When the N-Ta pair (N_O–Ta_Hf) in monoclinic HfO2 (on the O site with 4 Hf neighbours at a mean 2.20 Å, net spin 1 μB at charge -1 and 2 μB at charge -2) is calculated with r2SCAN (remark: the pair isn't bound at some charges; one charge would lose its carrier to a band; such energies were too low in their lab check), the vertical absorption energy for exciting an electron from the defect at charge -2 to the conduction band is 0.58 eV. We ran r2SCAN on the F-S pair (F_O–S_O) in alpha-quartz SiO2 (net spin 1 μB at charge 0 and 0 μB at charge -1, in a metastable form at charge 0) (remark: it has rearranged away from the named sites; one charge is never the lowest (negative U); such energies were too low in their lab check) and found that its vertical absorption energy for exciting an electron from the defect at charge -1 to the conduction band is 4.81 eV and its vertical emission energy for recombination of a valence band hole with the defect in charge state -1 is 1.79 eV.